Calculated properties

According to DFT-HSE06, a near-interface V_Si for SiO2 on polar-face 4H-SiC (model 4) (SiC side of interface 2 between C-face 4H-SiC(000-1) and SiO2, depth 6.4 Å, site with bonds to 4 C) (remark: one site in one model; one charge is only metastable; this method missed its lab check) has a vertical level above valence band of 4H-SiC (charge -3 to -4) of 3.71 eV, a relaxation energy after the vertical transition (charge -3 to -4) of 0.43 eV, a vertical level above valence band of 4H-SiC (charge -4 to -3) of 2.89 eV, a relaxation energy after the vertical transition (charge -4 to -3) of 0.39 eV and a mass-weighted displacement ΔQ between the charge states (-3/-4) of 1.0 amu^½ Å.